Computed values

When lithium aluminum disulfide [P-4m2, tetragonal] is calculated with HSEsol, the formation energy is -1.41 eV/atom.

When Co2Ag3F7 [P1, triclinic] is calculated with r2SCAN+U, the formation energy is -1.75 eV/atom.

We ran r2SCAN+rVV10 on ZnCuCsSe2 [Cccm, orthorhombic] and found that its formation energy is -0.87 eV/atom.

When CrFeI2F2 [I4122, tetragonal] is calculated with r2SCAN+U, the formation energy is -1.51 eV/atom.

We ran DFT-r2SCAN on Ce2CoGe6 [Amm2] and found that its formation energy is -0.47 eV/atom.

We ran r2SCAN+rVV10 on Mg3As2Cl12 [P3, trigonal] and found that its formation energy is -1.58 eV/atom.

We ran DFT-PBEsol on AgTlF6 [P-1, triclinic] and found that its formation energy is -1.37 eV/atom.

We ran DFT-r2SCAN on W3TaC [P4/nmm, tetragonal] (without spin polarization) and found that its formation energy is -0.23 eV/atom.

When AlTaO4 [P2/c] is calculated with DFT-PBE, the formation energy is -2.89 eV/atom.

We ran r2SCAN+U on Al2Ni2O5 [C2/m, monoclinic] and found that its formation energy is -2.41 eV/atom.

When ZrB3 [R-3m] is calculated with DFT-r2SCAN, the formation energy is -0.40 eV/atom.

When 2H-NbLiS2 [P63/mmc, hexagonal] is calculated with DFT-r2SCAN, the formation energy is -1.50 eV/atom.